Simulation summary

With vdW-DF-C09, we obtain for rhombohedral V₃IrGaTe₈ in R3m, No. 160 a density of states within about 0.4 eV of the Fermi energy of 0.531 states/eV per atom, a spin polarization near E_F of -23.55 % and a maximum local spin moment of 0.559 μB.

Calculations on triclinic C₁₀H₆S₂ in P1̄, No. 2 (at 1.5 GPa) with r2SCANh yield a theoretical min. direct gap of 3.148 eV.